Computed values

Formula, Symmetry, Theory, Remark, Result, lab value
TiVGe4, "F222, orthorhombic", PET-OMAD-S (machine-learned potential), -, Hill-averaged shear modulus GH 92.13 GPa; Hill Young's modulus EH 222.7 GPa, -
2H-WS2, P63/mmc, GFN1-xTB (tight binding), doubtful: it relaxed to a cell whose proportions differ from the given one's by over 8%, Hill-averaged shear modulus GH 36.85 GPa; Hill Young's modulus EH 92.58 GPa; C11 204.7 GPa; C12 40.00 GPa; C13 15.19 GPa, WS2 (P63/mmc): Young's modulus = 302.4 GPa (monolayer)
ZrTaSi, Ima2, MACE-MPA-0 (machine-learned potential), -, Hill-averaged shear modulus GH 87.53 GPa; Hill Young's modulus EH 222.3 GPa; Poisson's ratio (Voigt–Reuss–Hill average) 0.270; polycrystalline longitudinal sound velocity 5.446 km s⁻¹; vt (polycrystal) 3.057 km s⁻¹; θD^el 388.3 K, -
WCoNi2Si8, "P4mm, tetragonal", PET-OMat-S (machine-learned potential), -, Hill-averaged shear modulus GH 73.21 GPa; Hill Young's modulus EH 191.3 GPa; C11 243.5 GPa; C12 109.0 GPa; C13 136.0 GPa; C33 232.6 GPa, -